Computed values

VSnO4 in I4_1md
functional: r²SCAN
largest spin moment on one atom: 0.895 μB

KLiMnCl6 in P312, (11-20) surface, 6.2 Å film
functional: r2SCAN+rVV10
largest spin moment on one atom: 3.648 μB